First-principles data

amorphous Mo44B26Zn18Al12
functional: r2SCAN
remark: a learned potential made the glass; the density missed its lab check
mean coordination by solid-angle shells: 11.550
mean bond length by solid-angle shells: 2.621 Å

Cu<sub>3</sub>Zr amorphous alloy
functional: r2SCAN
remark: a learned potential made the glass; the density missed its lab check
mean coordination by solid-angle shells: 11.963
mean bond length by solid-angle shells: 2.71 Å

amorphous Ni69Si19Mg12
functional: r2SCAN
remark: a learned potential made the glass; the density missed its lab check
mean coordination by solid-angle shells: 12.070
mean bond length by solid-angle shells: 2.531 Å

NiZrSi amorphous alloy (atomic ratio Ni:Zr:Si = 57:35:8)
functional: r2SCAN
remark: a learned potential made the glass; the density missed its lab check
mean coordination by solid-angle shells: 11.823
mean bond length by solid-angle shells: 2.773 Å

FeCrBC amorphous alloy (atomic ratio Fe:Cr:B:C = 63:5:25:7)
functional: r2SCAN
remark: a learned potential made the glass; the density missed its lab check
mean coordination by solid-angle shells: 11.615
mean bond length by solid-angle shells: 2.398 Å

CoZrMoB amorphous alloy (atomic ratio Co:Zr:Mo:B = 62:9:6:23)
functional: r2SCAN
remark: a learned potential made the glass; the density missed its lab check
mean coordination by solid-angle shells: 11.885
mean bond length by solid-angle shells: 2.476 Å

amorphous Zr62Si26Ti12
functional: r2SCAN
remark: a learned potential made the glass; the density missed its lab check
mean coordination by solid-angle shells: 11.997
mean bond length by solid-angle shells: 3.085 Å

CaZrSiB amorphous alloy (atomic ratio Ca:Zr:Si:B = 54:7:15:24)
functional: r2SCAN
remark: a learned potential made the glass; the density missed its lab check
mean coordination by solid-angle shells: 10.820
mean bond length by solid-angle shells: 3.238 Å

FeCoHf amorphous alloy (atomic ratio Fe:Co:Hf = 68:22:10)
functional: r2SCAN
remark: a learned potential made the glass; the density missed its lab check
mean coordination by solid-angle shells: 12.660
mean bond length by solid-angle shells: 2.629 Å

WMgB amorphous alloy (atomic ratio W:Mg:B = 56:18:26)
functional: r2SCAN
remark: a learned potential made the glass; the density missed its lab check
mean coordination by solid-angle shells: 11.673
mean bond length by solid-angle shells: 2.716 Å

amorphous Ni61Ir34Ca5
functional: r2SCAN
remark: a learned potential made the glass; the density missed its lab check
mean coordination by solid-angle shells: 11.793
mean bond length by solid-angle shells: 2.602 Å

amorphous Ni71B12Ti12Zr5
functional: r2SCAN
remark: a learned potential made the glass; the density missed its lab check
mean coordination by solid-angle shells: 11.950
mean bond length by solid-angle shells: 2.49 Å

CoHfB amorphous alloy (atomic ratio Co:Hf:B = 79:13:8)
functional: r2SCAN
remark: a learned potential made the glass; the density missed its lab check
mean coordination by solid-angle shells: 12.210
mean bond length by solid-angle shells: 2.54 Å

FeZrB amorphous alloy (atomic ratio Fe:Zr:B = 56:19:25)
functional: r2SCAN
remark: a learned potential made the glass; the density missed its lab check
mean coordination by solid-angle shells: 11.752
mean bond length by solid-angle shells: 2.574 Å